formula  system  functional  remark  E_seg relative to a substitutional site in bulk Cu (negative if bound) [eV]
Ta at the Σ11 (113)[1-10] symmetric tilt grain boundary in fcc Cu  substituting on the most compressed Cu site, one solute atom per 0.85 nm²  r²SCAN  this method missed its lab check  -0.05